DFT results

PBEsol gives a neutral Ti antisite on the Co site (site 1 of 3) in Co9Ti2W [R3m] (36 atoms per supercell, pure elements as reference) an E_f of 0.34 eV.
r²SCAN predicts that a neutral P antisite on the Fe site in filled skutterudite EuFe4P12 (34 atoms per supercell, pure elements as reference) (remark: doubtful: it includes the strain energy of another functional's geometry) has an E_f of 1.77 eV.